Calculated properties

MACE-MPA-0+D3(BJ) (machine-learned potential) gives C5H3Cl2HgI2P (C2/c) a min. optical phonon freq. at Γ (imag. as negative) of 11.08 1/cm.
PBEsol predicts that Y₂ZnSnO₆ (yttrium zinc tin oxide) (#12) (at 7.5 GPa) has a strong-absorption onset (α = 10 μm⁻¹) of 4.594 eV, a reflectance at 589 nm of 14.47 %, a RI at 589 nm of 2.228, an absorption index k at 589 nm of 0.000, a RI at 193 nm of 2.710 and an absorption index k at 193 nm of 1.008.